Simulation summary

Task: estimate the PW6B95-D3(BJ)//ωB97X-D3(BJ) result for the post-reactive complex for WOF4 + SiH2I2 → WOF3I + SiH2FI (ligand exchange, gas phase) (multiplicity: singlet) (remark: not checked against measurements).
Answer: enthalpy at 298 K relative to the separated reactants -51.1 kJ/mol

Q: What does PBE0-D3(BJ)//ωB97X-D3(BJ) give for the product complex of the gas-phase ligand exchange AlF3 + In(CH3)3 → Al(CH3)F2 + In(CH3)2F (singlet) (remark: not checked against measurements)?
A: The enthalpy at 298 K relative to the separated reactants is -174.5 kJ/mol.

Q: What does ωB97M-V//ωB97X-D3(BJ) give for the reactant complex of the gas-phase protolysis TiI4 + CH3SH → Ti(CH3S)I3 + HI (singlet) (remark: not checked against measurements)?
A: The enthalpy at 298 K relative to the separated reactants is -31.9 kJ/mol.

Task: estimate the ωB97M-V//ωB97X-D3(BJ) result for the reactant complex of the gas-phase abstraction Rh(Me-amd)(CO)2 + Cl → Rh(CH3NC(CH3)NCH2)(CO)2 + HCl (doublet; Me-amd: N,N'-dimethylacetamidinate) (remark: not checked against measurements).
Answer: enthalpy at 298 K relative to the separated reactants -185.2 kJ/mol